With r2SCAN, we obtain for a defect pair of a Hf-for-Ga substitution and a Ca-for-Ga substitution in beta-gallium oxide (C2/m) (0 charge state, on the gallium site with 6 oxygen neighbors between 1.94 and 2.07 Å) (remark: such values missed their lab check, which had only other elements) an initial-state Ga 2p binding-energy shift from the perfect crystal (one atom 4.1 Å from the defect's centre) of -0.14 eV, an initial-state Ga 2p binding-energy shift from the perfect crystal (one atom 4.2 Å from the defect's centre) of 0.12 eV, an initial-state Ga 2p binding-energy shift from the perfect crystal (one atom 4.6 Å from the defect's centre) of -0.24 eV and an initial-state Ga 2p binding-energy shift from the perfect crystal (one atom 4.7 Å from the defect's centre) of 0.16 eV.

With r2SCAN, we obtain for a defect pair of Be at an interstitial site and a Cd-for-Ga substitution in wurtzite gallium nitride (q = +1) (remark: such values missed their lab check, which had only other elements) an initial-state Ga 2p binding-energy shift from the perfect crystal (mean over 2 atoms 2.0 Å from the defect's centre) of 0.94 eV, an initial-state Ga 2p binding-energy shift from the perfect crystal (one atom 2.2 Å from the defect's centre) of 0.58 eV, an initial-state Ga 2p binding-energy shift from the perfect crystal (mean over 2 atoms 3.9 Å from the defect's centre, the lower in value of 2 sorts there) of 0.73 eV, an initial-state Ga 2p binding-energy shift from the perfect crystal (one atom 3.9 Å from the defect's centre, the higher in value of 2 sorts there) of 1.08 eV and an initial-state Ga 2p binding-energy shift from the perfect crystal (one atom 4.8 Å from the defect's centre) of 0.70 eV.

With r2SCAN, we obtain for Ga on Sb's site next to interstitial H in zinc-blende GaSb (F-43m) (charge -1) (remark: such values missed their lab check, which had only other elements; one k-point can split like atoms by about 0.3 eV) an initial-state Ga 2p binding-energy shift from the perfect crystal (one atom 0.9 Å from the defect's centre) of -1.36 eV, an initial-state Ga 2p binding-energy shift from the perfect crystal (one atom 2.5 Å from the defect's centre) of -0.35 eV, an initial-state Ga 2p binding-energy shift from the perfect crystal (mean over 3 atoms 2.7 Å from the defect's centre) of -0.72 eV, an initial-state Sb 3d binding-energy shift from the perfect crystal (mean over 3 atoms 4.0 Å from the defect's centre) of -0.13 eV, an initial-state Sb 3d binding-energy shift from the perfect crystal (mean over 2 atoms 4.3 Å from the defect's centre) of -0.24 eV and an initial-state Sb 3d binding-energy shift from the perfect crystal (mean over 2 atoms 4.4 Å from the defect's centre) of -0.24 eV.

With r2SCAN, we obtain for a defect pair of a Te-for-P substitution and a N-for-P substitution in cubic gallium phosphide (q = +1) (remark: such values missed their lab check, which had only other elements; one k-point can split like atoms by about 0.3 eV) an initial-state Ga 2p binding-energy shift from the perfect crystal (one atom 4.9 Å from the defect's centre) of 0.38 eV, an initial-state P 2p binding-energy shift from the perfect crystal (mean over 4 atoms 5.0 Å from the defect's centre) of 0.21 eV and an initial-state P 2p binding-energy shift from the perfect crystal (one atom 5.7 Å from the defect's centre) of 0.19 eV.

With r2SCAN, we obtain for a defect pair of Li at an interstitial site and a Zn-for-Ga substitution in cubic gallium arsenide (q = 0) (remark: such values missed their lab check, which had only other elements; one k-point can split like atoms by about 0.3 eV) an initial-state Ga 2p binding-energy shift from the perfect crystal (mean over 4 atoms 3.2 Å from the defect's centre) of 0.06 eV, an initial-state Ga 2p binding-energy shift from the perfect crystal (one atom 4.3 Å from the defect's centre) of 0.14 eV, an initial-state Ga 2p binding-energy shift from the perfect crystal (mean over 3 atoms 5.1 Å from the defect's centre) of -0.11 eV and an initial-state Ga 2p binding-energy shift from the perfect crystal (mean over 2 atoms 5.9 Å from the defect's centre) of 0.15 eV.